First-principles data

## TiO2 (space group P42/mnm), rutile-type structure, in shear on (001) along [010], other stresses relaxed
HSE06 on r2SCAN geometries results
remark: past the first instability in r2SCAN; on a coarse k-mesh that may miss the band edges
band gap (at r2SCAN's highest stress): 2.16 eV

## amorphous In-Zn oxide (In:Zn = 1:5), Zn atom (bonded to 4 O; 3.78 Å from the defect) at an O vacancy holding one H (charge -1; as H on metal; the missing O was bonded to 1 In and 3 Zn; nearest metals Zn at 1.7 Å, Zn at 1.9 Å, In at 2.1 Å, Zn at 2.6 Å and Zn at 2.9 Å)
r²SCAN results
remark: not checked against measurements; a learned potential made the glass; it may ionize in a larger cell; metals trap two of the electrons, and in HSE06 such forms are almost never as stable as charge +1; without the cell's charged background, about 0.2 eV higher per unit of positive charge; with the core hole its sign may differ
initial-state Zn 1s binding-energy shift (relative to its element's mean in the defect-free film): -0.11 eV
initial-state Zn 1s binding-energy shift (relative to the same atom without the defect): -0.16 eV

## OH⁻ attack on the Si-O bond of Si(OH)$_3$-OH in water, 6 additional explicit H₂O, etchant at 1 mol L⁻¹, associative reaction path
LC-ωPBE-D3(BJ)/SMD//B3LYP-D4 results
remark: this method missed its lab check
Gibbs energy of the reactant complex relative to the separated reactants (25 °C): -15.1 kJ/mol
Gibbs energy of the first transition state relative to the separated reactants (Si-O forms and H transfer, 25 °C): 38.0 kJ/mol
Gibbs energy of the intermediate relative to the separated reactants (adduct, 25 °C): 6.4 kJ/mol
Gibbs energy of the second transition state relative to the separated reactants (Si-O breaks and H transfer, 25 °C): 44.2 kJ/mol
Gibbs energy of the product complex relative to the separated reactants (25 °C): -15.8 kJ/mol

## HCOO on acac-precovered Ru(10-15) (1.8 acac/nm²), 1.69 nm² cell, acac: acetylacetonate
rev-vdW-DF2 results
remark: this method missed its lab check on clean surfaces
formation energy (against H2O(g), CH4(g) and H2(g)): -0.13 eV

## bare tetragonal SrTiO3(001), TiO2-ended, recoil ejection of O from the surface, kick along the outward normal to the O atom, which has 2 O-Sr and 2 O-Ti bonds to the surface and is outermost, 1.21 nm² cell at 0 K, one trajectory after a recoil of 10.23 eV
r2SCAN molecular dynamics results
magnetic moment within the O's atomic spheres (at 4.9 fs): 0.00 μB
magnetic moment within the O's atomic spheres (at 10.1 fs): 0.00 μB
magnetic moment within the O's atomic spheres (at 15.01 fs): 0.00 μB
magnetic moment within the O's atomic spheres (at 22.09 fs): 0.87 μB
magnetic moment within the O's atomic spheres (at 30.63 fs): 0.94 μB
magnetic moment within the O's atomic spheres (at 41.09 fs): 1.03 μB

## O vacancy with added H near the amorphous HfO$_2$/amorphous Al$_2$O$_3$ interface, 5.5 Å deep in a-HfO$_2$, measured from interface 1
r²SCAN results
remark: one site in one model; a lower structure may be missing; the passivant doesn't stay bonded at the defect; includes a wider rearrangement of the stack; an unsure charge correction; not checked against measurements
binding energy (positive if bound) relative to a free H atom (Fermi level at the VBM of amorphous HfO2): 4.80 eV
binding energy (positive if bound) relative to a free H atom (Fermi level at mid-gap of amorphous HfO2): 2.58 eV

## additional O atom in a-TiSi, mean across supercells, quantum tunneling not included
RPBE + harmonic transition-state theory on rescaled r2SCAN geometries and vibrations results
remark: not checked against measurements; a site's energy may be too low, if the glass itself settled; a most stable site has a host atom moved to another place, and a lower one may have been missed; for H in metallic glasses such barriers are mostly above the measured ones; a learned potential made the glass; may be off by several orders of magnitude
log10 of the diffusivity in m²/s (25 °C): -38.3
log10 of the diffusivity in m²/s (100 °C): -32.0
log10 of the diffusivity in m²/s (400 °C): -20.6

## AlCl4(ads) → AlCl3(ads) + Cl(ads) on RuAl(110) with mixed Al/Ru termination
r2SCAN+rVV10//rev-vdW-DF2 results
remark: the same calculation in rev-vdW-DF2 missed its lab check; the slab's lower magnetic state isn't used
activation barrier from the adsorbed reactant: 0.19 eV

## [Ag(C$_3$H$_4$N$_2$)$_2$]⁺ in aqueous solution, linear, singlet, ligand bound by 2 ring N, protonated at ring N ×2; ligand, in any protonation state: imidazole
ωB97M-V/SMD//B3LYP-D4 with no outer waters results
Wiberg bond order from Ag to the ligand's ring N: 0.29

## interstitial C in the Σ5 (310)[001] symmetric tilt GB of CaF2-structured CoSi$_2$, one impurity atom per 0.89 nm²
r²SCAN results
remark: not checked against measurements; it's nearly two separate defects in one place; may depend strongly on the coverage; the host has moments that may be an artifact; the fracture surfaces are metastable
free-surface segregation energy from its most stable form, which pushes one Co off its site into an interstice, in bulk CoSi2 (negative if bound) (solute left where the cleavage finds it): -1.78 eV

## intermediate in the aqueous oxidation of the Si-Sb bond of Si(OH)3-SbH2 (a cluster model of antimony-doped silicon) by HO2⁻, 3 further explicit waters, etchant at 1 mol/L, multistep oxidation; at this point: adduct
ωB97M-V/SMD//B3LYP-D4 results
Si-Sb Wiberg bond order (bond to the leaving group): 0.78
intrinsic atomic orbital charge on the central Si: 1.56 e
intrinsic atomic orbital charge on the leaving Sb: -0.01 e

## Si–Si bond cleavage in SiH(SiH$_3$)F-SiH$_3$ (a cluster model of silicon) via acid hydrolysis with aqueous H$_3$O⁺, 3 additional explicit H₂O, etchant at 1 mol L⁻¹, associative reaction path
DLPNO-CCSD(T)/CBS//B3LYP-D4 plus ωB97M-V/SMD solvation results
remark: this method missed its lab check; the change with temperature is unreliable; probably too high, as the hydronium must stay beside the bond
log10 of the Eyring rate per bond in s⁻¹ (80 °C, 1 mol/L of etchant): -14.7
log10 of the Eyring rate per bond in s⁻¹ (160 °C, 1 mol/L of etchant): -11.6

## α-cristobalite SiO2(101) with 4.9 single silanols per nm², surface O atom (bonded to Si, and to Cr of the adsorbate; 0.4 Å below the adsorbate-free surface's top heavy atom) beside the adsorbed product of the step O-H* + CrO2Cl2 → O-CrO2Cl* + HCl, coverage 0.61 per nm²
r2SCAN on r2SCAN+rVV10 geometries results
remark: the product may have lower forms; less sure, as electrons probably drifted into a level that the hole pulls down
Bader charge of O (with the core hole, counting its charge): -0.77 e

## S$_3$SeZn$_4$ (space group #215), Fe at an interstitial site, ordered alloy
DD-RSH-CAM results
remark: a lower state may be missing; a further charge may be stable; this method missed its lab check
highest stable charge: 2 e

## silicon oxidation by aqueous H$_2$O$_2$ in the cluster approximation (Si-Si bond of Si(SiH$_3$)F$_2$-SiH$_3$), no further explicit waters, etchant at 1 mol/L, one-step oxidation
ωB97M-V/SMD//B3LYP-D4 results
remark: this method missed its lab check; a closed shell was kept, though an open one is lower; probably too high, as this functional overestimates saddles with a long O-O bond
gas-phase electronic part of the Gibbs energy barrier at 25 °C: 95.3 kJ/mol
continuum solvation part of the Gibbs energy barrier at 25 °C: 0.0 kJ/mol
zero-point part of the Gibbs energy barrier at 25 °C: 0.6 kJ/mol
thermal enthalpy part of the Gibbs energy barrier at 25 °C: 0.0 kJ/mol
entropic (-TΔS) part of the Gibbs energy barrier at 25 °C: 41.6 kJ/mol

## Al5W (space group P6322), interstitial N next to a vacancy of Al, vacancy on the 2d Al site
RPBE + defect scattering theory results
remark: not checked against measurements; only the initial slope, as a whole at.% may add far less; probably only metastable against splitting into two defects
residual resistivity in the dilute limit (averaged over directions): 57.0 μΩ cm per at.%

## gaseous tBuNHNH2, name: tert-butylhydrazine
G0W0@ωB97X-D3(BJ)//ωB97X-D3(BJ) results
binding energy of occupied level 1 (counted from the highest, with levels of like energy grouped): 9.2 eV
binding energy of occupied level 2 (counted from the highest, with levels of like energy grouped): 9.9 eV
binding energy of occupied level 3 (counted from the highest, with levels of like energy grouped): 11.7 eV
binding energy of occupied level 4 (counted from the highest, with levels of like energy grouped): 12.0 eV
binding energy of occupied level 5 (counted from the highest, with levels of like energy grouped): 12.9 eV
binding energy of occupied level 6 (counted from the highest, with levels of like energy grouped): 13.0 eV

## amorphous oxide of Ga and Zn in the atomic ratio 1:2, Ga atom (bonded to 4 O; 3.62 Å from the defect) at an O vacancy holding one H (charge -1; as H on metal; the missing O was bonded to 1 Ga and 3 Zn; nearest metals Ga at 1.7 Å, Zn at 1.9 Å, Zn at 2.1 Å, Zn at 2.3 Å and Ga at 3.5 Å)
r²SCAN results
remark: not checked against measurements; a learned potential made the glass; metals trap two of the electrons, and in HSE06 such forms are almost never as stable as charge +1; without the cell's charged background, about 0.2 eV higher per unit of positive charge; with the core hole its sign may differ
initial-state Ga 1s binding-energy shift (relative to its element's mean in the defect-free film): -0.16 eV
initial-state Ga 1s binding-energy shift (relative to the same atom without the defect): -0.15 eV

## amorphous oxide of In and Ga in the atomic ratio 1:5, O atom (bonded to 3 Ga at 1.88 to 1.90 Å) (the lower in coupling of 2 such), non-defective cell, melt-quench realization 7
LAK on r2SCAN geometries results
remark: such values missed their lab check; a learned potential made the glass
quadrupole coupling C_Q of ¹⁷O: 4.67 MHz

## amorphous indium gallium zinc oxide with an atomic ratio of In:Ga:Zn = 2:1:1, O atom (bonded to 3 In and 1 Zn; 3.97 Å from the defect) at an O vacancy with one H 2.3 Å away (charge -1; as H on metal; the missing O was bonded to 1 In, 1 Ga and 1 Zn; the metals nearest to the vacant site are Ga at 1.6 Å, In at 1.8 Å, Zn at 2.6 Å, Zn at 2.9 Å and Ga at 3.4 Å)
r²SCAN results
remark: such values missed their lab check; a learned potential made the glass; metals trap two of the electrons, and in HSE06 such forms are almost never as stable as charge +1
quadrupole coupling C_Q of ¹⁷O: -1.59 MHz
field-gradient asymmetry η: 0.76

## HfN (space group Fm-3m), interstitial I, I takes a site of N and pushes that atom out, under 1 bar each of HI and H2, if no compound forms
RPBE on rescaled r2SCAN geometries results
remark: not checked against measurements; the lowest interstitial has a host atom off its site, which may take a high barrier to reach; the small cell strains the interstitial, raising its energy
log10 of the solubility in I atoms per host atom (100 °C): -190.0
log10 of the solubility in I atoms per host atom (400 °C): -107.5
log10 of the solubility in I atoms per host atom (800 °C): -69.2

## gas-phase protolysis Ru(dmpd)2 + N2H4 → Ru(NH2NH)(dmpd) + Hdmpd, Hdmpd: 2,4-dimethyl-1,3-pentadiene, dmpd: 2,4-dimethylpentadienyl
PW6B95-D3(BJ)//ωB97X-D3(BJ) results
remark: the same calculation in ωB97M-V missed its lab check on activation energies; the saddle lies below the separated products
activation enthalpy at 298 K (from separated reactants, singlet path): 64.3 kJ/mol

## ZnTe (F-43m) with P on 1.56% of the Te sites (2.8×10²⁰ cm⁻³), periodic array of neutral dopants, at the undoped r2SCAN+rVV10 lattice, no spin-orbit coupling
TASK on r2SCAN geometries results
remark: the same calculation in HSE06 missed its lab check
calculated change in the band gap on doping (between the host-like band edges): -0.022 eV

## MoCp(NO) adsorbed on Mo(111)
rev-vdW-DF2 results
remark: some starts fell apart, so it may be short-lived
net Bader charge on the adsorbate: -1.37 e
work function change on adsorption (one adsorbate per 1.2 nm²): -0.24 eV
highest harmonic wavenumber of the adsorbate: 3135 cm-1